{"compound": "monoclinic HfO2", "system": "substitutional lutetium on the hafnium site (Lu_{Hf}), charge 0, spin 1/2, about C1 symmetry, nucleus: Lu with 7 O at 2.14 to 2.33 Å, part of the defect, 2.25 Å from the atom with the most spin", "method": "DD-PBE0 on HSE06 geometries", "remark": "a lower, rearranged state exists; the isotropic part lacks core polarization", "isotropic hyperfine constant a_iso of lutetium-175 [MHz]": -32.2, "anisotropic ¹⁷⁵Lu hyperfine constant b (A∥ = a + 2b) [MHz]": -0.94}